Simulation summary

ordered Al0.75In0.25P0.25Sb0.75 (Pm)
functional: HSE06
remark: doubtful: it includes the strain energy of another functional's geometry
energy relative to the composition-weighted average of Al4PSb3 and In4PSb3 in their R3m forms: -5.422 meV per atom